Computed values

With r²SCAN+rVV10 on r²SCAN geometries, we obtain for an extra Sn atom in organosilicate glass (SiCOH), CH2 bridge fraction 25% (charge state 0, ground-state site in each structural model, averaged over models) (remark: not checked against measurements; the glass is a bond-switching model) a solution energy (against bulk Sn) of 1.81 eV and a solution energy (against a free Sn atom) of -1.58 eV.
Calculations on an added Cu atom in a-SiBCN (8% H) (charge +1, Fermi level at the gap centre, ⟨lowest-energy site⟩ averaged over the simulation cells) with r²SCAN+rVV10 on r²SCAN geometries (remark: not checked against measurements; the glass is a bond-switching model; the guest binds to a flaw of the glass in some cells; the glass settled further in some cells) yield a solution energy (against bulk Cu) of 0.70 eV and a solution energy (against a free Cu atom) of -3.43 eV.
With rev-vdW-DF2 on r²SCAN+rVV10 geometries, we obtain for one N2 molecule in bond-switch-generated a-SiO2 of normal density (lowest-energy solute site in one amorphous cell, centred 3.24 Å from the nearest atom of the solute-free host, minimum solute–host separation r(N–O) = 3.15 Å) (remark: not checked against measurements; the glass is a bond-switching model) a solution energy (from the free gas, negative if bound) of -0.27 eV.
Calculations on one NO molecule in amorphous hydrogenated carbon (a-C:H) containing 36 at.% hydrogen (C96H54 model) (lowest-energy solute site in one amorphous cell, centred 2.25 Å from the nearest atom of the solute-free host, minimum solute–host separation r(O–H) = 2.31 Å) with PBE0-D3(BJ) on r²SCAN+rVV10 geometries (remark: not checked against measurements; the glass is a bond-switching model; the search can miss sites where the gas takes an electron or reacts) yield a solution energy (from the free gas, negative if bound) of -0.13 eV.
With RPBE on rescaled r²SCAN geometries, we obtain for H trapped at a vacancy of Ru in RuSi (Pm-3m) (H next to 1 Ru and 4 Si, including the vacancy's formation, H taken from H2 gas, removed Ru referred to the pure element) (remark: not checked against measurements) a solution energy (without zero-point energy) of 2.83 eV and a solution energy (with zero-point energy from r2SCAN) of 2.89 eV.
Calculations on ruthenium at the titanium position in Ti2AlC (P63/mmc, hexagonal) with optB86b-vdW on r²SCAN geometries (remark: not checked against measurements) yield a solution energy (against bulk Ru and bulk Ti) of 1.15 eV.
Calculations on the V_Co–B complex in CoAl (cobalt aluminide) (Pm-3m, cubic) (B coordinated by 8 Al and 6 Co, vacancy formation energy included, B from B2H6 releasing H2, removed Co referenced to elemental Co) with RPBE on rescaled r²SCAN geometries (remark: not checked against measurements; run without spin, though r2SCAN would give the crystal moments) yield a solution energy (without zero-point energy) of 3.04 eV and a solution energy (with zero-point energy from r2SCAN) of 2.66 eV.
With RPBE on r²SCAN geometries, we obtain for Al on N's site in ZrN (Fm-3m) (remark: not checked against measurements) a solution energy (against bulk Al and N2) of 7.18 eV.